formula, symmetry, case, functional, result
graphite (C), P6_3/mmc, "(0001) biaxial strain, ε = -1.6%", DFT (LDA), lowest optical phonon frequency at Γ (imaginary shown as negative) 46.83 cm^-1
Al1 As2 In5 P4, Cm, -, DFT-PBE, CBM effective mass 0.05 mₑ